Simulation summary

## Fe2SbAsS2 [No. 2]
WC results
m_e*: 1.30 m_0

## Cu2SO4 [No. 70], two-dimensional crystal, 1-layer-thick film
vdW-DF2 results
m_e*: 0.76 m_0

## ScGaIn2O6 [No. 146]
PBEsol results
m_e*: 0.28 m_0

## SnMgO2 [No. 39], two-dimensional crystal, N = 2 layers
rev-vdW-DF2 results
m_e*: 0.56 m_0

## Zn3Tl3AlGa2O12 [No. 8]
WC results
m_e*: 0.14 m_0

## ordered Mg0.75Cd0.25S [No. 221]
r2SCAN results
m_e*: 0.22 m_0

## InGaAlAs3 [No. 6]
r2SCAN results
m_e*: 0.07 m_0

## ordered Cs1.5Rb1.5AuGe4 [No. 25]
LDA results
m_e*: 0.60 m_0

## ordered Cs0.5K0.5AgO [No. 71]
AM05 results
m_e*: 0.49 m_0

## ordered AlTe0.5Se0.5 [No. 160], two-dimensional crystal, N = 3 layers
r2SCAN+rVV10 results
remark: doubtful
m_e*: 0.46 m_0

## Ge2NI [No. 31]
PBE results
m_e*: 0.34 m_0

## Bi3SbS4Br4 [No. 6]
PBE+D4 results
m_e*: 0.38 m_0

## ordered KI0.75Cl0.25 [No. 229]
WC results
m_e*: 0.31 m_0

## zircon-type ScPO4 [No. 141]
PBE results
remark: doubtful
m_e*: 2.63 m_0

## HfSn2S5Se [No. 8]
rev-vdW-DF2 results
m_e*: 0.60 m_0

## cubic AlF3
PBE results
m_e*: 0.61 m_0